formula; space group; case; theory; remark; result
product-side complex on the gas-phase ligand-exchange pathway from W(CH3)2F4 + Al(CH3)3 to W(CH3)3F3 + Al(CH3)2F; -; singlet state; PW6B95-D3(BJ)//ωB97X-D3(BJ); not checked against measurements; 298 K enthalpy referenced to the isolated reactants -173.6 kJ mol⁻¹
the reaction Ni(dmap)2* → Ni(CH3N(CH3)CH2C(CH3)O)(dmap)* + H* on Al/Ni-terminated NiAl(110) precovered with 4.9 Al(CH3) per nm²; -; 1.64 nm² cell, dmap: 1-dimethylamino-2-propoxide; r2SCAN+rVV10//rev-vdW-DF2; "the same calculation in rev-vdW-DF2 missed its lab check on clean surfaces' barriers; the barrier may be too high, as the path starts above the reactants' lowest state; the clean surface's cell may differ in width"; transition-state energy relative to that on the clean surface, both referenced to the gas phase 1.08 eV
bare (100)-oriented MgO surface; -; ordered monolayer of the thiol C18H38S (R-SH → RS* + H*, R = octadecyl, H* on a surface anion), 3.25 × 10¹⁴ molecules/cm², 2 per cell; rev-vdW-DF2; "this kind of calculation missed its lab check; such changes were mostly too negative; protons moved, so the layer isn't quite the equation's product"; surface-dipole contribution to the work function change on coating (vacuum-level step, no band bending) 0.57 eV
wurtzite GaN; P63mc; As on N's site next to B on Ga's site, charge +2, C1 symmetry; PBEsol at r2SCAN's lattice; -; interatomic distance d_B–N from the defect B, averaged over 3 adjacent N atoms 1.544 Å
amorphous Al2O3 with 7.2 OH per nm²; -; "C atom (in C8H25N4Zr; bonded to 3 H and N; one of 8 alike) of reacted Zr(NMe2)4 (turned into C8H25N4Zr (with H from the slab, on O)), coverage 0.45 per nm²"; HSE06 ΔSCF on r2SCAN+rVV10 geometries; "not checked against measurements; one small patch, and a learned potential made the glass; the surface is metastable, as it has a lower form; other products may be lower"; C 1s BE shift relative to the average over 8 C atoms with 3 H and one N neighbor in free Zr(NMe2)4 molecules -0.57 eV
clean Cu(111); -; reaction SiHMe3 → SiMe3* + H* (dissociative adsorption), lateral cell area of 0.88 nm²; RPBE//r2SCAN+rVV10; r2SCAN+rVV10 missed its lab check on barriers; "E_a from the adsorbed state 0.52 eV; transition-state energy relative to the separated reactants 0.78 eV; ΔE‡_rev 0.36 eV; effective energy barrier (largest climb from any state to any later state on the path) 0.78 eV"
Y2O3(111) (bixbyite, hydroxylated, 3.1 bridging OH per nm²); -; "reaction O-H* + O-Y(MeCp)2* → (O)2Y(MeCp)* + MeCpH (later ligand exchange; following O-H* + Y(MeCp)3 → O-Y(MeCp)2* + MeCpH; the grafted Y is bonded to one O and one OH of the surface), lateral cell size 1.94 nm²"; rev-vdW-DF2//r2SCAN+rVV10; r2SCAN+rVV10 missed its lab check on barriers; reverse barrier from the adsorbed products 0.18 eV
beta-Ga2O3; C2/m; Bi on Ga's site, octahedral Ga site, neutral; DFT-HSE06; -; "on-site force constant of Bi along the softest direction 14.5 eV/Å²; on-site IFC of Bi (intermediate axis) 19.0 eV/Å²; largest eigenvalue of the on-site force-constant matrix of Bi 22.0 eV/Å²"
fluorinated In2O3(111) surface of the bixbyite phase at a F coverage of 3.4 nm⁻²; -; ligand transfer F* + SiBr4 → Br* + SiFBr3, which hands Br to a top In atom (originally bonded to 3 O and 3 F), A = 1.78 nm² per surface cell; transition-state theory on HSE06-D3(BJ)//r2SCAN+rVV10; "r2SCAN+rVV10 missed its lab check on barriers; a higher saddle may lie on the way; a lower path may exist; the barrier may be largely the molecule's release from another site"; "log10 of the reaction rate per free site (s⁻¹) from the gas at 1 Torr and 250 °C 0.2; log10 of the reaction rate per free site (s⁻¹) from the gas at 1 Torr and 350 °C 0.3"
non-crystalline Ga-Zn oxide of metal composition Ga:Zn = 2:1; -; "O atom (bonded to 3 Ga; 3.34 Å from the defect) at an O vacancy with one H 4.1 Å away (charge -1; as H on metal; the missing O was bonded to 2 Ga and 1 Zn; the metals nearest to the vacant site are Zn at 1.3 Å, Ga at 1.4 Å, Ga at 2.5 Å, Ga at 3.3 Å and Ga at 3.7 Å)"; HSE06 on r2SCAN geometries; "such values missed their lab check; a learned potential made the glass; metals trap two of the electrons; includes a lasting rearrangement of the glass"; C_Q (e²qQ/h) of ¹⁷O 6.06 MHz
AlN:Ti,C (layered hexagonal, planarity enforced, Ti = 2.08% of cations, C = 2.08% of anions); -; zero external stress, random alloy modelled by one Al47TiCN47 SQS; r2SCAN+rVV10; not checked against measurements; relative energy with respect to the wurtzite phase 205.7 meV per formula unit
adsorbate-free amorphous HfO2; -; "etch step *HfBr + HBr(g) → *HfBr-Br + H (on 1 O) (HBr splitting its H-Br bond; once the site has reacted with 1 HBr), A = 1.19 nm² per surface cell"; r2SCAN+rVV10; "one patch of a glass that a learned potential made; the product is barely a minimum"; equilibrium length of the newly formed Hf-Br bond in the optimized product structure 3.03 Å
GaAs; -; W interstitial defect, charge +1, spin 1/2, about C3v symmetry, nucleus: As with 4 Ga at 2.46 to 2.50 Å and 1 W at 2.89 Å, 2.89 Å from the atom with the most spin, mean of 3 alike; DFT-HSE06; -; "⁷⁵As NQCC 69.0 MHz; electric field gradient asymmetry parameter 0.71; net unpaired spin inside the atomic Voronoi polyhedron -0.002 electrons; atomic s spin population ρ_s (PAW sphere) -0.001 electrons; l = 1 component of the spin population in the atom's PAW sphere -0.008 electrons; integrated d spin density inside the atomic PAW sphere 0.001 electrons"
non-crystalline In-Zn oxide of metal composition In:Zn = 5:1; -; "In atom (neighbours O at 2.15, 2.18, 2.19 and 2.19 Å; H at 1.84 Å; nearest metal Zn at 2.86 Å; 1.84 Å from the defect) at an O vacancy holding one H (charge -1; as H on metal; the missing O was bonded to 4 In; nearest metals In at 1.7 Å, In at 2.4 Å, In at 2.4 Å, In at 2.8 Å and Zn at 3.4 Å)"; r2SCAN ΔSCF; "not checked against measurements; a learned potential made the glass; metals trap two of the electrons, and in HSE06 such forms are almost never as stable as charge +1; without the cell's charged background, about 0.2 eV higher per unit of positive charge"; ΔE_B(In 3d) with respect to the pristine-film In average -0.19 eV
Si(110), with one H on each top Si atom, then modified (added HF: 3.2 per nm²); -; recoil ejection of H from the surface, kick along the outward normal to the H atom, which has 1 H-Si bond to the surface and lies 0.03 Å below the highest atom, 1.25 nm² cell at 0 K, one trajectory after a recoil of 4.369 eV; r2SCAN molecular dynamics; -; "sphere-integrated magnetic moment on the H after 1.92 fs 0.00 μB; sphere-integrated magnetic moment on the H after 4.2 fs 0.00 μB; sphere-integrated magnetic moment on the H after 7.23 fs 0.27 μB; sphere-integrated magnetic moment on the H after 11.25 fs 0.33 μB; sphere-integrated magnetic moment on the H after 18.03 fs 0.37 μB"
non-crystalline In-Zn oxide of metal composition In:Zn = 2:1; -; "O atom (bonded to 2 In and 2 Zn; 3.53 Å from the defect) at interstitial H (charge +1; as a hydroxyl; nearest metals Zn at 2.4 Å, Zn at 2.6 Å, In at 2.7 Å, In at 2.9 Å and In at 2.9 Å)"; DFT-r2SCAN; "such values missed their lab check; a learned potential made the glass; the sign means little, as η is near 1"; "C_Q (e²qQ/h) of ¹⁷O 3.31 MHz; quadrupolar asymmetry parameter η_Q 0.96"
Mo((CH3)3CN)2(N(CH3)2)2* → Mo((CH3)3CN)(N(CH3)2)2* + (CH3)3CN* on Mo(110) at an Zn precoverage of 14.3 nm⁻²; -; lateral cell area: 1.75 nm²; RPBE//rev-vdW-DF2; -; apparent activation barrier, referenced to the gas-phase reactant 4.14 eV
bare α-quartz SiO2(0001), closed by siloxane bridges; -; reaction SiH(NMe2)3 → SiH(NMe2)2* + NMe2* (dissociative adsorption), 1.44 nm² cell; HSE06-D3(BJ)//r2SCAN+rVV10 with a ωB97M-V cluster correction; "not checked against measurements; another bond may react more easily; may be largely strain"; product energy relative to the isolated reactants 2.78 eV
RuAl; Pm-3m; Sc substituting for Ru; PBEsol on r2SCAN geometries; not checked against measurements; heat of solution of scandium (references: bulk Sc and bulk Ru) 0.37 eV
amorphous Ta2O5 network; -; one Ne atom; transition-state theory on r2SCAN on r2SCAN+rVV10 geometries; "not checked against measurements; a learned potential made the glass; uncertain by an order of magnitude or more; a real film may be far more permeable; in some cells the top is approximate, as no saddle converged, or the barrier is only a lower bound for its path"; "log10 permeability in mol/(m s Pa) at 25 °C (dilute-gas limit, median of 5 cells) -39.4; log10 permeability in mol/(m s Pa) at 200 °C (dilute-gas limit, median of 5 cells) -30.0; log10 permeability in mol/(m s Pa) at 400 °C (dilute-gas limit, median of 5 cells) -25.3"
Be/Ge co-substituted wurtzite AlN with cation-site fractions of 8.33% Be and 8.33% Ge; -; stress-free, single Al40Be4Ge4N48 special quasirandom structure, lowest-barrier path found without constraints for polarization reversal in 48 formula units; DFT-PBEsol; not checked against measurements; switching barrier E_b 83.5 meV per formula unit
amorphous In-Ga-Zn-O (In:Ga:Zn = 1:3:2); -; "O atom (neighbours Ga at 1.87 Å (which has 4 O), Zn at 1.89 Å (3 O), In at 2.08 Å (5 O); 3.74 Å from the defect) at an O vacancy holding one H (charge -1; as H on metal; the missing O was bonded to 2 In, 1 Ga and 1 Zn; nearest metals Ga at 2.1 Å, In at 2.2 Å, Zn at 2.2 Å, In at 2.4 Å and Zn at 3.2 Å)"; DFT-r2SCAN; "not checked against measurements; a learned potential made the glass; it may ionize in a larger cell; metals trap two of the electrons, and in HSE06 such forms are almost never as stable as charge +1; without the cell's charged background, about 0.2 eV higher per unit of positive charge; with the core hole its sign may differ"; "initial-state O 1s core-level shift (CLS) from the mean O binding energy in the defect-free film -0.34 eV; O 1s binding energy shift without final-state effects, relative to the same atom in the absence of the defect -0.66 eV"
InAs (F-43m) with 6.25% of the In atoms replaced by Hg (1.1×10²¹ cm⁻³); -; neutral dopant repeated periodically, cell clamped at the dopant-free r2SCAN+rVV10 lattice, SO coupling ignored; TASK on r2SCAN geometries; not checked against measurements; VBM position above E_F in the charged, jellium-compensated undoped cell with the same hole count 0.290 eV
non-crystalline In-Ga oxide of metal composition In:Ga = 1:5; -; "O atom (bonded to 1 In and 2 Ga; 2.46 Å from the defect) at an O vacancy holding one H (charge -1; as H on metal; the missing O was bonded to 1 In and 2 Ga; nearest metals Ga at 1.4 Å, Ga at 1.6 Å, In at 2.4 Å, Ga at 2.8 Å and Ga at 3.4 Å)"; DFT-r2SCAN; "not checked against measurements; a learned potential made the glass; metals trap two of the electrons, and in HSE06 such forms are almost never as stable as charge +1; without the cell's charged background, about 0.2 eV higher per unit of positive charge; with the core hole its sign may differ"; "initial-state O 1s core-level shift (CLS) from the mean O binding energy in the defect-free film -0.59 eV; O 1s binding energy shift without final-state effects, relative to the same atom in the absence of the defect -0.13 eV"